Formula & Symmetry & Method & Static relative permittivity ε$_{r}$ screening a point charge \\
\hline
monoclinic ordered SrSe$_{0.25}$S$_{0.75}$ & #12 & r2SCAN+rVV10 & 10.2 \\
tetragonal Al$_{2}$SiTe & #122 & r2SCAN+rVV10 & 11.9 \\
tetragonal CdRb$_{2}$Se$_{4}$Si & #121 & DFT (r2SCAN) & 7.8 \\
La3BiSe6 & Cmc21 & r2SCAN+rVV10 & 17.2 \\
orthorhombic La$_{2}$O$_{5}$Ti & - & DFT (r2SCAN) & 27.0 \\
orthorhombic strontium tin selenide Sr$_{2}$SnSe$_{4}$ & #40 & r2SCAN+rVV10 & 11.5 \\
Sr2Hf3S8 & C2/m & DFT (r2SCAN) & 16.9 \\
zincospiroffite (O$_{8}$Te$_{3}$Zn$_{2}$) & - & DFT (r2SCAN) & 15.6 \\